First-principles data

## stack of 6 WSe₂ monolayers in AbA BcB CaC BcB CaC AbA order, sites lettered from the bottom, anions in capitals
r2SCAN+rVV10 results
remark: not checked against measurements
VBM weight on layer 6 from the bottom: 8 %
vacuum-aligned CBM at fractional position 0.56 along Γ→K (top-side vacuum reference): -3.900 eV
wavefunction weight on layer 1 from the bottom at the conduction band edge E_c: 12 %
wavefunction weight on layer 2 from the bottom at the conduction band edge E_c: 24 %
wavefunction weight on layer 3 from the bottom at the conduction band edge E_c: 24 %
wavefunction weight on layer 4 from the bottom at the conduction band edge E_c: 26 %

## 6-layer stack of BN in Ab Bc Ca Bc Ca Bc stacking, sites lettered from the bottom, anions in capitals
r2SCAN+rVV10 results
remark: not checked against measurements
VBM weight on layer 6 from the bottom: 0.00 %
energy of the conduction band bottom at M with the top-side vacuum level set to zero: -1.208 eV
wavefunction weight on layer 1 from the bottom at the conduction band edge E_c: 6 %
wavefunction weight on layer 2 from the bottom at the conduction band edge E_c: 18 %
wavefunction weight on layer 3 from the bottom at the conduction band edge E_c: 46 %
wavefunction weight on layer 4 from the bottom at the conduction band edge E_c: 19 %